SnGeTe2 (space group P4/mmm) / PBEsol / volume 28.4 Å³/atom
Lu₂ScAlO₆ (space group No. 148), R-3 order with 73% unlike pairs / MACE-MPA-0 (machine-learned potential) / volume 11.6 Å³/atom
HfPtS₄ (space group No. 10), -1.5% biaxial strain in the (100) plane / rVV10 / volume 20.7 Å³/atom
CaSnS₂ (space group No. 166) / PBE / volume 24.5 Å³/atom
Mn3Pt (space group Pm-3m) / PET-OMat-S (machine-learned potential) (remark: not the ground state) / volume 13.1 Å³/atom
SiGe (space group P3m1), -1% uniaxial strain along [1-100] / PET-OMat-S+D3(BJ) (machine-learned potential) / volume 21.2 Å³/atom
CaTi₂SnS₆ (space group No. 123) / PET-OMAD-S (machine-learned potential) / volume 20.5 Å³/atom
CSiO4 (space group C2) / PBE / volume 11.0 Å³/atom
HgZnS2 (space group Cm), -1.5% uniaxial strain along [010] / r²SCAN / volume 22.5 Å³/atom
Hf₂ZrNbO₈ (space group No. 160) / MACE-MPA-0 (machine-learned potential) / volume 10.9 Å³/atom
MoW₃S₈ (space group No. 44), -0.8% biaxial strain in the (001) plane / PBE+D3(BJ) / volume 17.1 Å³/atom
PbHgSSe (space group No. 156) / PBEsol (remark: doubtful) / volume 31.7 Å³/atom